DFT results

compound  system  method  shortest adsorbate–surface O–Ru distance [angstrom]
ethanol on the clean Ru(10-10) surface  coverage 1.09 per nm², intact  rev-vdW-DF2  2.22